Task: estimate the r²SCAN result for NbVF6 in P-1.
Answer: ρ 3.70 g/cm³ and cohesive energy (E_coh) 5.24 eV atom⁻¹

Q: What does r²SCAN give for CaFe2AsN in Cmcm?
A: The ρ is 5.56 g/cm³, the E_compound − E_competing phases is -28 meV per atom, the cohesive energy (E_coh) is 4.49 eV atom⁻¹ and the density of states at the Fermi level is 0.06 per eV per atom.